1. amorphous-phase InGaZnO4, O atom (neighbours Ga at 1.89 Å (which has 4 O), Ga at 2.04 Å (5 O), Zn at 2.08 Å (4 O), Zn at 2.16 Å (4 O); 3.71 Å from the defect) at an O vacancy (charge +2; the missing O was bonded to 1 Ga and 2 Zn; nearest metals Zn at 2.3 Å, Zn at 3.0 Å, Ga at 3.4 Å, Zn at 3.5 Å and Ga at 3.6 Å): r²SCAN ΔSCF (remark: not checked against measurements; a learned potential made the glass; includes a lasting rearrangement of the glass; without the cell's charged background, about 0.2 eV higher per unit of positive charge) O 1s core-level binding energy shift relative to the O average in the defect-free film 0.71 eV
2. α-cristobalite SiO2(101) with 4.9 single silanols per nm², O atom (in C6H20Hf2N3O3; bonded to H and 2 Hf) of the adsorbed product of the step Hf-O-H* + Hf(NMe2)4 → Hf-O-Hf(NMe2)3* + HNMe2 (earlier: HfCl4 binds at O-H and loses Cl as HCl, then H2O replaces the grafted group's Cl with OH, releasing HCl (three times)), coverage 0.61 per nm²: PBEsol ΔSCF on r²SCAN+rVV10 geometries (remark: not checked against measurements; the product may have lower forms) EB(O 1s) − EB(O 1s of O bonded to 2 H in gas-phase H2O) -2.16 eV